{"formula": "α-cristobalite SiO2(101) with 4.9 single silanols per nm²", "case": "band of the O-H stretch of weakly hydrogen-bonded OH bonded to Si (2 modes per cell) at the reacting site before the step O-H* + HfBr4 → O-HfBr3* + HBr, 1.6 nm² cell", "xc": "DFT (PBEsol)", "remark": "such values missed their lab check in r2SCAN+rVV10", "intensity-weighted average harmonic wavenumber [cm⁻¹]": 3491}
{"formula": "adsorbed layer of F atoms on Al/Co-terminated CoAl(110)", "case": "supercell area of 0.91 nm²", "xc": "optB88-vdW//rev-vdW-DF2", "remark": "not checked against measurements; the surface itself rearranges; at best metastable in rev-vdW-DF2", "mean reaction energy per adsorbate for forming the adlayer from F2(g), at 15.4 nm⁻² [eV]": -3.66}
{"formula": "layered hexagonal (held flat) Al0.67Sc0.33N with Ga on 16.7% of the cation sites", "case": "clamped to the wurtzite phase's (0001) plane at +2% biaxial strain, one quasi-random Al24Sc16Ga8N48 cell", "xc": "DFT-LDA", "remark": "not checked against measurements", "a-axis length [Å]": 3.314, "c [Å]": 4.408}
{"formula": "quartz-type germanium(IV) oxide", "case": "defect pair of a hydrogen interstitial defect and a vacant oxygen site, charge 0, spin 1/2, about C1 symmetry, nucleus: Ge with 3 O at 1.78 to 2.17 Å, 2.78 Å from the atom with the most spin", "xc": "PBEsol on HSE06 geometries", "remark": "this charge is never the stable one", "C_Q(⁷³Ge) [MHz]": -93.2, "site spin magnetisation (Voronoi-cell integration) [electrons]": 0.201}
{"formula": "the Σ19 (32-50) twin boundary in WC-type WC", "xc": "RPBE", "remark": "not checked against measurements", "grain-boundary energy, γ_GB [J/m2]": 3.372}
{"formula": "amorphous InGaZnO4 (cooled at 3 K/ps)", "case": "O atom (neighbours Ga at 1.82 Å (which has 3 O), In at 2.12 Å (5 O), In at 2.43 Å (6 O); 3.49 Å from the defect) at an O vacancy holding one H (charge 0; as H on metal; the missing O was bonded to 2 In, 1 Ga and 1 Zn; nearest metals Zn at 1.9 Å, Ga at 1.9 Å, In at 2.0 Å, In at 2.4 Å and Zn at 3.2 Å)", "xc": "DFT (r2SCAN)", "remark": "a learned potential made the glass; it may ionize in a larger cell; this form is never the stable one in HSE06", "N_s↑ − N_s↓ in the atom's PAW sphere [electrons]": 0.005, "p-projected spin density integrated over the atomic PAW sphere [electrons]": 0.079}
{"formula": "a-ZrO2", "case": "reaction Zr-O + H2 → Zr-H + H-O of one molecule with one Zr-O bond, one typical bond, r = 2.02 Å, θ(Zr–O–Zr) = 107°/145° to it, nearest neighbors of attacked Zr: 7 O, of leaving O: 3 Zr", "xc": "PBE0-D3(BJ) on r2SCAN+rVV10 geometries", "remark": "barely checked against measurements; a learned potential made the glass; other bonds change too; probably about 0.2 eV too low, to judge by coupled cluster on molecules; the search is unsure in glasses with a metal; includes the molecule's move from another atom, where it may react more easily; the attacked bond doesn't fully break", "transition-state energy above the molecule's lowest state beside the bond [eV]": 1.39}
{"formula": "corundum (aluminum(III) oxide)", "case": "defect pair of nitrogen substituting for oxygen and carbon substituting for oxygen, charge 0, spin 1/2, about C1 symmetry, nucleus: Al with 5 O at 1.85 to 2.06 Å, 2.38 Å from the atom with the most spin", "xc": "hybrid DFT (HSE06)", "remark": "the isotropic part lacks core polarization", "²⁷Al isotropic hyperfine coupling constant [MHz]": 38.0, "²⁷Al anisotropic hyperfine constant b (A∥ = a + 2b) [MHz]": 7.39}
{"formula": "elemental ruthenium", "sg": "P6_3/mmc, #194", "case": "substitutional Co solute on the Ru site at the (0001) growth fault (I1)", "xc": "PBEsol on r2SCAN geometries", "remark": "not checked against measurements; the reference site may not be converged; this method finds another magnetic state", "segregation energy at the site closest to the fault plane (negative = bound) [eV]": -0.032}
{"formula": "dissociation of SnF(OH)3⁺ into SnF(OH)2 and OH⁺ in the gas phase", "xc": "ωB97M-V//ωB97X-D3(BJ)", "remark": "not checked against measurements", "dissociation energy at 0 K [eV]": 5.57}
{"formula": "removal of one iodine atom from an isolated CI4 molecule to leave CI3", "xc": "ωB97M-V//ωB97X-D3(BJ)", "remark": "not checked against measurements", "BDE(0 K) [eV]": 1.54}
{"formula": "S_Al at the NiAl(110)//Ru(0001) CSL interface", "case": "substituting on the most open Al site, one solute atom per 0.93 nm², matched at 8:15 surface cells, rotated by 30°, Ru strained by -0.2% and -2.2%", "xc": "DFT (r2SCAN)", "remark": "not checked against measurements; an idealized interface, with no sites tried inside the Ru", "energy change on moving the solute from a substitutional site in bulk NiAl to the segregation site [eV]": -0.97}
{"formula": "silicon-rich hydrogenated amorphous silicon nitride (SiN:H) with 13% H (modelled as Si52N56H16)", "case": "reaction Si-N + H2O → Si-OH + H-N of one molecule with one Si-N bond, mean over 3 typical bonds", "xc": "r2SCAN on r2SCAN+rVV10 geometries", "remark": "barely checked against measurements; the glass is a bond-switching model; probably about 0.2 eV too low, to judge by coupled cluster on molecules; many such bonds gave no path; at some sites the attacked bond doesn't fully break", "transition-state energy relative to the gas-phase molecule and pristine glass [eV]": 1.55}
{"formula": "Re at the Mo(110)/Si-terminated 3C-SiC(111) coincidence interface", "case": "1 solute per 0.84 nm², 6:5 surface unit cell match, twist angle 19.5°, SiC strain 2.3% and 0.2%", "xc": "DFT (r2SCAN)", "remark": "not checked against measurements; an idealized interface, with no sites tried inside the SiC", "E_seg,min (from a bulk Mo substitutional site, negative if bound) [eV]": -0.20}
{"formula": "diamond cubic Si", "sg": "Fd-3m", "case": "As on Si's site next to B on Si's site, charge 0, C3v symmetry, local vibrational mode: the highest of 2, 2-fold degenerate", "xc": "PBEsol at r2SCAN's lattice", "harmonic frequency calculated in the 64-atom host supercell with one k-point [cm⁻¹]": 628}
{"formula": "near-interface oxygen vacancy at SiO2/4H-SiC(11-20)", "case": "0.0 Å into the amorphous SiO2 from interface 1, total charge 0, reaction: Si-Si + H2O → Si-OH + H-Si", "xc": "DFT (r2SCAN)", "remark": "one path at one site in one model; an end point may not be fully relaxed; may include a change elsewhere in the stack; not checked against measurements", "E_IS − E(site⁰) − E(H2O, gas) [eV]": 0.31, "energy of the transition state with respect to the neutral site plus free H2O [eV]": 1.63, "final-state energy relative to the isolated neutral site and gas-phase H2O [eV]": -0.07}